Calculated properties

LAK on r2SCAN geometries predicts that an O atom (bonded to 2 Ga and 1 Zn; 3.68 Å from the defect) at interstitial H (charge +1; as a hydroxyl; nearest metals Ga at 2.4 Å, In at 2.7 Å, Ga at 3.0 Å, Zn at 3.1 Å and Ga at 3.4 Å) in amorphous 1:4:1 indium-gallium-zinc oxide (remark: such values missed their lab check; a learned potential made the glass) has a ¹⁷O NMR quadrupolar coupling parameter C_Q of 5.01 MHz.

HSE06 ΔSCF on r2SCAN geometries predicts that an In atom (with a share of the trapped electrons; neighbours O at 2.14, 2.18, 2.26 and 2.28 Å; nearest metal In at 2.90 Å; 1.95 Å from the defect) at an O vacancy (charge 0; the missing O was bonded to 4 In; nearest metals In at 1.9 Å, In at 1.9 Å, In at 2.3 Å, In at 2.4 Å and In at 3.8 Å) in amorphous In-Zn oxide (In:Zn = 5:1) (remark: not checked against measurements; a learned potential made the glass; it may ionize in a larger cell) has an EB(In 3d) − ⟨EB(In 3d, defect-free film)⟩ of -0.16 eV.

r2SCAN on r2SCAN+rVV10 geometries predicts that a surface Hf atom (bonded to 5 O, and to Cl of the adsorbate; 0.9 Å below the adsorbate-free surface's top heavy atom; one of 2 alike) beside intact adsorbed AlCl3 on clean monoclinic HfO2(001) slab (adsorbed at a surface density of 0.95 × 10¹⁴ per cm²) (remark: the surface is metastable, as it has a lower form; at best metastable, as a reacted form is lower) has a net Bader charge of the hafnium atom in the ground state of 2.59 e, a final-state partial charge on Hf from Bader analysis, including the charge of the core hole of 2.70 e and an initial-state Hf 4f7/2 CLS range over like atoms (max − min) of 0.11 eV.

harmonic transition-state theory on RPBE//rev-vdW-DF2 predicts that the reaction Al(CH3)3I* → Al(CH3)3* + I* on Al/Cu-terminated θ-CuAl2(101) (remark: only an estimate, as no saddle converged) has a base-10 logarithm of the forward reaction rate constant in s⁻¹ at 200 °C of 12.2, a base-10 logarithm of the forward reaction rate constant in s⁻¹ at 300 °C of 12.3, a base-10 logarithm of the forward reaction rate constant in s⁻¹ at 400 °C of 12.4 and a log10 kb (s⁻¹ per site, unit coverages) at 300 °C of 11.0.

r2SCAN+rVV10 predicts that Sc/H co-substituted polar orthorhombic Hf0.5Zr0.5O2, Sc at 6.25% of the cation sublattice and H at 3.12% of the anion sublattice (zero stress, one Hf15Zr15Sc2O62H2 special quasirandom structure (SQS)) has a cell volume divided by the number of cation sites of 33.42 Å^3 and an average anion off-centring along the polar direction, relative to the fluorite sites of 0.282 Å.

r2SCAN+rVV10 gives the reaction Sn-O + CH3OH → Sn-OCH3 + H-O of one molecule with one Sn-O bond in amorphous phase of SnO2 (one bond chosen as representative, 2.28 Å long, coordination 6 O at the attacked Sn and 3 Sn at the leaving O, angles to the bond at that O 100° and 136°) (remark: a learned potential made the glass) a computed HOMO–LUMO gap at Γ of the initial molecule-free cell of 1.21 eV.

r2SCAN+rVV10 predicts that Hf0.5Zr0.5O2:(Ga,P) in the polar Pca2₁ phase, on 3.12% and 3.12% of cation sites respectively (zero stress, one Hf15Zr15GaPO64 special quasirandom structure (SQS)) (remark: not checked against measurements) has a computed bandgap (counting any defect levels) of 4.39 eV.

G0W0@ωB97X-D3(BJ)//ωB97X-D3(BJ) predicts that gaseous ZnMe(iPr) (name: isopropyl(methyl)zinc) (remark: not checked against measurements) has a vertical ionization energy from occupied level 14 (counted from the HOMO, degenerate levels as one) of 24.3 eV.

a mean-field microkinetic model on optB88-vdW//rev-vdW-DF2 (worse than guessing on published processes) gives thermal ALD of TiSi2 on Si-terminated C49-TiSi2(021) (axes a < c < b) from TiCpCl3, then Si3H8 (doses: 10 Pa for 2 s then 100 Pa for 10 s, with 5 s purges) (remark: this model missed its lab check; the model has no sink for the precursor's carbon, so any that stays limits growth; no growth of TiSi2, with solid SiC favoured; that may be false, as this functional puts deposition too far uphill) a net growth per cycle of silicon at a deposition temperature of 100 °C of 0.00 atoms/nm², a net growth per cycle of titanium at a deposition temperature of 100 °C of 0.00 atoms/nm², a net growth per cycle of silicon at a deposition temperature of 200 °C of 0.00 atoms/nm², a net growth per cycle of titanium at a deposition temperature of 200 °C of 0.00 atoms/nm², a net growth per cycle of silicon at a deposition temperature of 300 °C of 0.00 atoms/nm² and a net growth per cycle of titanium at a deposition temperature of 300 °C of 0.00 atoms/nm².

PBEsol predicts that substitutional W on the Pt site at the 1/2⟨110⟩ 60° dislocation in Pt (platinum) (#225) (Burgers vector b = 1/2⟨110⟩, ξ = ⟨110⟩, glide on (111), linear defect density of 1 per 8.3 Å) has a dNN(W) in the bulk of 2.73 Å and a net charge on the tungsten atom from Löwdin population analysis, in the bulk of 0.25 e.

r2SCAN ΔSCF gives a Be-on-B substitution paired with H in an interstitial position in zincblende boron arsenide (charge 0, atom: As with 3 B at 2.05 to 2.06 Å and 1 Be at 2.10 Å, 2.1 Å from the defect) (remark: such values missed their lab check; one k-point can split like atoms by about 0.3 eV) a ΔBE(As 3d) vs. defect-free bulk of -0.50 eV, an initial-state contribution to the As 3d core-level shift relative to the perfect crystal of -0.55 eV and a ΔEB(As 3d) due to final-state effects (vs. the pristine host) of 0.05 eV.

r²SCAN gives mode I cleavage on (100) in BN (boron nitride) (#216) (stepped cut, 5.11 × 5.11 Å cell) (remark: not checked against measurements; may depend on the slab's thickness) a relaxed work of separation W_sep for the lowest-energy structure found with r2SCAN (both surfaces combined) of 9.59 J/m^2.